Simulation summary

At the rev-vdW-DF2//r2SCAN+rVV10 level, a neutral Bi atom on Si's site in H-passivated Si(001)-2×1 (simulation box cross-sectional area: 2.36 nm2) (remark: r2SCAN+rVV10 missed its lab check) shows a segregation energy from the ninth atomic layer to the top atomic layer, with that site's H gone to the gas as ½ H2 (negative if favourable) of -1.77 eV.